Within an optimally tuned hybrid (PBE-based), Ag2CdSiS4 (I-42m) is found to have a tuned short-range Hartree–Fock exchange fraction of 28.5 % and a Wannier function spread (tuning orbital) of 2.09 Å².
Within an optimally tuned hybrid (PBE-based), caesium hexafluoroantimonate (CsSbF6) (R-3) is found to have a tuned short-range Hartree–Fock exchange fraction of 42.0 % and a Wannier function spread (tuning orbital) of 0.56 Å².
Within an optimally tuned hybrid (PBE-based), CdInAsS (R3m) is found to have a tuned short-range Hartree–Fock exchange fraction of 27.0 % and a Wannier function spread (tuning orbital) of 3.79 Å².
AgCuInGaTe4 (I-4) was studied in an optimally tuned hybrid (PBE-based), where its tuned short-range Hartree–Fock exchange fraction equals 28.6 % and its Wannier function spread (tuning orbital) equals 8.31 Å².
bismuth tungsten oxide (Bi2WO6) (Aea2) was studied in an optimally tuned hybrid (PBE-based), where its tuned short-range Hartree–Fock exchange fraction equals 18.6 % and its Wannier function spread (tuning orbital) equals 1.87 Å².
Within an optimally tuned hybrid (PBE-based), KSrBiHfO6 (F-43m) is found to have a tuned short-range Hartree–Fock exchange fraction of 23.9 % and a Wannier function spread (tuning orbital) of 1.08 Å².
YZn3P3 (yttrium zinc phosphide) (P63/mmc) was studied in an optimally tuned hybrid (PBE-based), where its tuned short-range Hartree–Fock exchange fraction equals 19.9 % and its Wannier function spread (tuning orbital) equals 3.94 Å².
zinc orthosilicate (Zn2SiO4) (R-3) was studied in an optimally tuned hybrid (PBE-based), where its tuned short-range Hartree–Fock exchange fraction equals 32.8 % and its Wannier function spread (tuning orbital) equals 0.83 Å².
příbramite (copper antimony diselenide) (Pnma) was studied in an optimally tuned hybrid (PBE-based), where its tuned short-range Hartree–Fock exchange fraction equals 24.4 % and its Wannier function spread (tuning orbital) equals 3.57 Å².
wurtzite-stannite copper cadmium germanium sulfide was studied in an optimally tuned hybrid (PBE-based), where its tuned short-range Hartree–Fock exchange fraction equals 24.3 % and its Wannier function spread (tuning orbital) equals 4.50 Å².
NaScGe2O6 (C2/c) was studied in an optimally tuned hybrid (PBE-based), where its tuned short-range Hartree–Fock exchange fraction equals 30.2 % and its Wannier function spread (tuning orbital) equals 0.98 Å².
beta-cadmium diphosphide was studied in an optimally tuned hybrid (PBE-based), where its tuned short-range Hartree–Fock exchange fraction equals 21.3 % and its Wannier function spread (tuning orbital) equals 2.13 Å².